Simulation summary

At the r2SCAN+rVV10 level, a surface Al atom (bonded to 10 Al, and to Zn of the adsorbate; 2.3 Å below the adsorbate-free surface's top heavy atom) beside the adsorbed product of the step ZnEt* → Zn* + Et* (earlier: ZnEt2 dissociates at its bond to Et) on clean Al(111) (coverage 0.91 per nm²) (remark: the product may have lower forms) shows a d_min(Al–Al) of 2.74 Å, a d_max(Al–Al) of 2.88 Å and a distance from surface Al to the bonded Zn atom of the adsorbate of 2.57 Å.